Compound & Symmetry & Case & Theory & Remark & Substitution energy [eV] \\
\hline
inverse spinel MgGa2O4 & Imma & Sn substituting for Ga (4-fold site), 1 in 16 & r2SCAN & - & 2.82 \\
ordered InP0.5Sb0.5 & No. 160 & Mg_In (next to 1 P and 3 Sb), 1 out of 14 & PET-OMAD-S (machine-learned potential) & - & -0.03 \\
CoFe & No. 166 & Rh_Fe, 1 out of 16 & PBE & - & -0.09 \\
Ga4AlSb5 & Cm & Ge substituting for Sb (site 3 of 5), 1 in 15 & PBEsol & doubtful & 0.35 \\
orthorhombic platinum monogermanide & - & As_Ge, 1 out of 16 & PBEsol & - & 0.66 \\
titanium pyrophosphate & No. 205 & As_P, 1 out of 8 & MACE-MPA-0 (machine-learned potential) & - & 4.09 \\
Ti2HfCN2 & No. 164 & vanadium replacing Ti, 1 out of 8 & LDA & - & 1.32 \\
D0a NbNi3 & - & Ta_Nb, 1 out of 8 & PBE & doubtful: it includes the strain energy of another functional's geometry & -0.27 \\
α-MoB2 & P6/mmm & O substituting for B, 1 in 16 & PBEsol & - & 1.26 \\
ordered WS1.5Se0.5 & No. 156 & Fe_W (next to 6 S), +1% biaxial strain in the (0001) plane, 1/8 doping & LDA & doubtful: it includes the strain energy of another functional's geometry & 2.65 \\
2H-molybdenum diselenide & No. 194 & Bi_Mo, 1 out of 8 & LDA & doubtful: it includes the strain energy of another functional's geometry & 5.27 \\
SrAg2Si2 & No. 139 & Sn_Si, 1 out of 10 & PET-OMAD-S (machine-learned potential) & - & 0.06 \\
MoSSe & No. 187 & vanadium replacing Mo (next to 6 S), 1 out of 8 & PBE+D3(BJ) & - & -0.07 \\
ordered Hf0.5Zr0.5O2 & No. 65 & Si_Hf, 1 out of 4 & SevenNet-0 (machine-learned potential) & - & 4.14 \\
WVS2Te2 & No. 187 & Br_Te, 1 out of 8 & PBE+D3(BJ) & - & -1.00 \\
ordered AlP0.5As0.5 & No. 156 & Sn_Al (next to 3 As and 1 P), 1 out of 18 & PBEsol & - & 1.71 \\
ordered In0.25Ga0.25Al0.5P & No. 160 & Cd_Al (site 1 of 2), 1 out of 8 & r2SCAN & - & 2.02 \\
HfTiZr2O8 & I-42m & V substituting for Hf, 1 in 5 & PBEsol & - & 5.00 \\
α-germanium nitride & - & O_N (site 1 of 4), 1 out of 16 & PBE & doubtful: it includes the strain energy of another functional's geometry & -0.62 \\
ZrSiC2 & No. 156 & P_C (site 6 of 6), 1 out of 18 & RPBE & doubtful: it includes the strain energy of another functional's geometry & -0.84 \\
delta-Pd2Al3 & P-3m1 & Pt substituting for Pd, 1 in 12 & MS2 & doubtful: it includes the strain energy of another functional's geometry & -0.53 \\
Pt2Al3 & No. 164 & Si_Al (6-fold site), 1 out of 18 & PBE & - & 0.94 \\
ordered Sn0.25Si0.25Ge0.5 & No. 160 & In_Sn, 1 out of 7 & PET-OMat-S (machine-learned potential) & - & 0.31 \\
tin disulfide & No. 141 & Al_Sn, 1 out of 8 & PW91 & doubtful: it includes the strain energy of another functional's geometry & -0.66 \\
TiFeO3 & No. 161 & Pb_Ti, 1 out of 8 & PBE & - & 5.90 \\
ThRh2Si2 & No. 139 & Al_Si, 1 out of 10 & r2SCAN+rVV10 & - & 0.49 \\
ordered Si0.5Ge0.5 & No. 1 & Mg_Si (site 3 of 4), 1 out of 16 & PET-OMat-S (machine-learned potential) & - & 1.50 \\
ordered ZnSn0.5Ge0.5O3 & No. 146 & Ga_Ge, 1 out of 4 & PBEsol+D3(BJ) & doubtful: it includes the strain energy of another functional's geometry & 1.42 \\
NbRh & P4/mmm & Mo substituting for Nb, 1 in 16 & LDA & doubtful: it includes the strain energy of another functional's geometry & 0.25 \\
half-Heusler ScNiSb & - & Si_Sb, 1 out of 8 & PBE & - & 0.71 \\
ordered W0.5Mo0.5Te2 & No. 187 & Se_Te (next to 3 W), 1 out of 16 & LDA & doubtful: it includes the strain energy of another functional's geometry & -0.67 \\
TlBi2 & No. 191 & Ag_Tl, 1 out of 12 & SCAN & doubtful: it includes the strain energy of another functional's geometry & 0.64 \\